Calculated properties

crystal, space group, system, theory, remark, result
MAX-phase Ta2GaC, -, "substitutional rhenium impurity at the tantalum site, 1 out of 16", r2SCAN+SOC, -, substitution energy 1.9 eV
Sr2RhPtN, P4/mmm, "substitutional oxygen impurity at the nitrogen site, 16.7% O-doped", DFT (PBEsol), -, density of states within about 0.4 eV of the Fermi level 0.366 states/eV per atom
ScInS2, P63/mmc, "substitutional phosphorus impurity at the sulfur site, 1 out of 16", DFT (PBEsol), -, substitution energy 2.0 eV
A15 Mo3Al, -, "substitutional scandium impurity at the aluminum site, 1 out of 8", DFT (r2SCAN), -, density of states within about 0.4 eV of the Fermi level 0.443 states/eV per atom
1T-SnSe2, P-3m1, "Te substituting for Se, 1 in 18", DFT (r2SCAN), doubtful: it includes the strain energy of another functional's geometry, substitution energy 0.5 eV
WFeIr2, I4/mmm, -, PET-OMat-S (machine-learned potential), -, elastic constant C44 192.7 GPa; Poisson's ratio (Hill average) 0.219; longitudinal speed of sound in a polycrystal 4.682 km/s; transverse speed of sound in a polycrystal 2.808 km/s; elastic Debye temperature 383.2 K
IrRh2Pt(11-20) slab, R-3m, 6.8-Å-thick slab, HSE12s, -, work function 4.8 eV
Co3Al2Si, P4/mmm, -, hybrid DFT (HSE06), doubtful: it includes the strain energy of another functional's geometry, formation energy -0.5 eV per atom
Co3Ni(11-20) slab, R-3m, 7.3-Å-thick slab, DFT (r2SCAN), -, surface energy 2.6 J/m²
Y4Al4O11, Pm, "substitutional calcium impurity at the yttrium site (site 1 of 4), 1 out of 8", r2SCAN+D3(BJ), -, calculated gap between filled and empty levels 0.000 eV
PbSn5Te6, C2/m, -, SCAN+rVV10, doubtful: it includes the strain energy of another functional's geometry, formation energy -0.2 eV per atom
Ti2Fe3Sb2, R3m, -, hybrid DFT (HSE06), doubtful, electron effective mass 0.95 electron masses